Q: What does r²SCAN give for InPt$_{2}$Sc (space group P6$_{3}$/mmc)?
A: The phonon-induced electrical resistivity parallel to the basal plane at 300 K is 21.41 μΩ-cm, the c-axis electron-phonon resistivity at 300 K is 31.30 μΩ-cm, the EPC constant λ is 0.431 and the electron mean free path at 300 K is 6.343 nm.

Q: What does r²SCAN give for BiRb$_{2}$CsF$_{6}$ (space group R3)?
A: The theoretical band gap is 5.33 eV.

Q: What does PET-OMat-S (machine-learned potential) give for AgPt$_{2}$Zr (space group P4/mmm)?
A: The heat of formation is -0.73 eV/atom.

Task: estimate the HLE17 result for Bi$_{3}$Al$_{2}$In (space group Imm2).
Answer: theoretical band gap 0.00 eV